First-principles data

Task: estimate the transition-state theory on ωB97M-V//r2SCAN+rVV10 result for the reaction O-H* + HfCp(NMe2)3 → O-Hf(C5H5)(NMe2)2* + HNMe2 (HfCp(NMe2)3 = (cyclopentadienyl)tris(dimethylamido)hafnium) at a full inhibitor layer of bis(dimethylamino)dimethylsilane (bound by SiMe2(NMe2)2 + H* → SiC4H12N* + C2H7N; 2.1 per nm²) on amorphous SiO2 with 4.1 OH per nm² (1.45 nm² cell, gas at 10 Pa) (remark: not checked against measurements; an unconfirmed saddle; includes a rearrangement of the surface; one patch of a glass that a learned potential made; the slab has a lower form; with estimated vibrations).
Answer: log10 of the net rate per site in s⁻¹, ignoring competing reactions (150 °C) -1.6, log10 of the net rate per site in s⁻¹, ignoring competing reactions (250 °C) -2.4 and log10 of the net rate per site in s⁻¹, ignoring competing reactions (350 °C) -2.8